ordered Mg$_{0.75}$Zn$_{0.25}$O [I4/mmm]; DD-PBE0; theoretical E$_{gap}$ 5.58 eV
Ni$_2$CuIn [P4/mmm]; HSEsol; theoretical E$_{gap}$ 0.00 eV
MgCd$_2$Zn$_3$Se$_6$ [P3m1]; HSE06 hybrid DFT; theoretical E$_{gap}$ 1.91 eV
ScNi$_2$Pb [Fm-3m]; r²SCAN+rVV10; theoretical E$_{gap}$ 0.00 eV
CuMnAs [P4/nmm], (001)-plane biaxial strain: -3%, cell clamped out of plane; HSE12 (remark: not the ground state; doubtful: it relaxed to a cell whose proportions differ from the given one's by over 8%); theoretical E$_{gap}$ 0.00 eV
YPd [Cmcm]; OFR2; theoretical E$_{gap}$ 0.00 eV
FePt5 [Cmmm]; BLYP+SOC; theoretical E$_{gap}$ 0.00 eV
vanadium digermanide (VGe$_2$) [I4/mmm], under +5.4% shear between [001] and [110]; r²SCAN+D3(BJ)-ATM; theoretical E$_{gap}$ 0.00 eV